DFT results

Calculations on rhombohedral V₂O₃ ([112̄0], [11̄00] shear strain component = +3%) with DFT (PBE) (remark: doubtful) yield a density of states within about 0.2 eV of the Fermi energy of 0.271 states/eV per atom and a spin polarization around the Fermi energy of 35.48 %.